First-principles data

formula & space group & system & functional & remark & result \\
\hline
trigonal Ba₃Ta₂CrO₉ & P-3m1 & - & r2SCAN & - & net magnetic moment μ 0.1 μB/atom \\
Ti2Ni2SiGe & P21/m & at 8 GPa & PBEsol & - & V/N 13 Å³/atom \\
tetragonal AgCuIn₂Te₄ & I-42m & - & r2SCAN & - & V/N 32 Å³/atom \\
tetragonal ZrNbMo₂Cr₄C₄ & I4mm & at 7.5 GPa & r2SCAN & - & V/N 11 Å³/atom \\
triclinic C₁₆H₄F₆P₂Se₂ & P-1 & - & HSE12 & - & electron effective mass m* 3.62 mₑ \\
PdAu5Zn4 & Cmmm & on the lattice of PdAu5Cu4 & PBEsol & - & mean density of states in a window of roughly ±0.2 eV centred on EF 0.291 states/eV per atom \\
orthorhombic C₄H₁₁NO₂Te & Pmn2₁ & at 3 GPa & HSE06+D3(BJ) & - & calculated band-gap energy 3.8 eV \\
monoclinic CaBiO₂Br & C2/m & - & MACE-MPA-0 (machine-learned potential) & without LO-TO splitting & highest phonon wavenumber at q = 0 (without LO–TO splitting) 537 cm⁻¹ \\
triclinic Ca₂CrP₃ & P-1 & - & PBEsol & - & V/N 19 Å³/atom \\
trigonal Mg₃Hg₃S₂Te₄ & P3m1 & - & PET-MAD-S 1.6 (machine-learned potential) & - & formation energy -0.7 eV per atom \\
hexagonal Sc₃Zn₄Si₂ & P-62m & - & HSEsol+SOC & - & mean density of states in a window of roughly ±0.2 eV centred on EF 0.271 states/eV per atom \\
cubic LiLuNiSi & F-43m & - & r2SCAN & - & calculated minimum direct energy gap 1.140 eV \\
tetragonal LaBi₂ & P4/nmm & - & SG4 & doubtful: it includes the strain energy of another functional's geometry & ΔE (vs. Cmcm phase) 97.92 meV atom⁻¹ \\
monoclinic La₄NiPt₃Sn₂ & Cm & (010)-plane biaxial strain: +2% & WC & - & mean density of states in a window of roughly ±0.2 eV centred on EF 0.665 states/eV per atom \\
tetragonal Mn₃Ni & I4/mmm & at 2 GPa & PBEsol+DMFT & - & maximum long-time d-shell magnetic moment in the paramagnetic phase 1.024 μ_B; maximum instantaneous local moment of a d shell 2.292 μ_B; quasi-particle mass in units of the bare band mass 2.134 \\
triclinic Zn₂HgTe₃ & P1 & - & r2SCAN & - & a-axis lattice constant 4.366 angstrom; lattice parameter b 7.707 angstrom; c-axis lattice parameter 10.79 angstrom; crystallographic density Dx 7.108 g/cm³; mean distance to the closest neighbouring atom 2.678 angstrom; minimum first-shell coordination distance d_min of Hg 2.762 angstrom \\
orthorhombic Pt₁₀InPb & Pmmm & - & BEEF-vdW & - & mean density of states in a window of roughly ±0.4 eV centred on EF 0.918 states/eV per atom \\
cubic BaZrIrAl & F-43m & - & MACE-MPA-0 (machine-learned potential) & doubtful: the cell is unstable against strain in DFT & elastic stiffness constant C11 137.5 GPa; elastic stiffness constant C12 100.7 GPa; elastic stiffness constant C44 -29.68 GPa \\
VSnPtSe6 & Cm & spins alternating (001) planes & r²SCAN+D3(BJ) & - & mean density of states in a window of roughly ±0.4 eV centred on EF 0.469 states/eV per atom; maximum local spin moment 1.641 μ_B \\
trigonal BaPbTeO₆ & P312 & - & MACE-MPA-0 (machine-learned potential) & without LO-TO splitting & highest phonon wavenumber at q = 0 (without LO–TO splitting) 626 cm⁻¹ \\
Ruddlesden-Popper Ba₂ZrO₄ & - & uniaxially strained by +2% along [001] & r2SCAN & - & median optical transition energy 8.751 eV; E(ε) − E(0) 2.986 meV atom⁻¹; longitudinal stress in uniaxial tension (+) or compression (−) 2.986 GPa \\
rhombohedral Mn₂Pd₄InSn & R-3m & spin polarisation off & LDA & - & mean density of states in a window of roughly ±0.4 eV centred on EF 1.841 states/eV per atom \\
orthorhombic LiHfNO & Pmmn & - & MACE-MPA-0 (machine-learned potential) & doubtful: the cell is unstable against strain in DFT & arithmetic mean of the Voigt and Reuss shear moduli 90.96 GPa; Young's modulus (Voigt–Reuss–Hill average) 226.8 GPa; Poisson's ratio (Voigt–Reuss–Hill average) 0.247; isotropic aggregate VP 5.705 km/s; polycrystalline shear wave velocity 3.307 km/s; Debye temperature from elastic constants 495.1 K \\
tetragonal ScNiBi₂ & P4/nmm & at 1.5 GPa & mBEEF & - & mean density of states in a window of roughly ±0.2 eV centred on EF 0.568 states/eV per atom \\
rhombohedral Ir₂Pt₅Ge₃Si₅ & R3m & - & GAM & - & mean density of states in a window of roughly ±0.4 eV centred on EF 0.521 states/eV per atom \\
monoclinic C₂CdN₂Se₂ & P2₁/c & - & vdW-DF3-opt2 & - & electron effective mass m* 0.84 mₑ \\
tetragonal RuBi₄Br₂ & I4/m & - & PET-MAD-S 1.6 (machine-learned potential) & doubtful: it includes the strain energy of another functional's geometry & formation energy -0.4 eV per atom \\
rhombohedral C₆F₁₅P & R-3 & - & HSE06+D3 & - & calculated band-gap energy 6.4 eV \\
La6Al2NO & Fm-3m & - & revTPSS & doubtful: it includes the strain energy of another functional's geometry & formation energy -1.1 eV per atom \\
triclinic IBrCl₂ & P-1 & - & r²SCAN+D3(BJ) & - & a-axis lattice constant 5.460 angstrom; lattice parameter b 5.779 angstrom; c-axis lattice parameter 8.599 angstrom; crystallographic density Dx 3.615 g/cm³; mean distance to the closest neighbouring atom 2.502 angstrom \\
cubic VMn₃ & Pm-3m & - & MACE-MPA-0 (machine-learned potential) & - & elastic stiffness constant C11 96.74 GPa; elastic stiffness constant C12 140.1 GPa; elastic stiffness constant C44 84.92 GPa \\
monoclinic C₂H₆N₄Se₂ & P2₁/c & - & rev-vdW-DF2 & - & electron effective mass m* 2.88 mₑ \\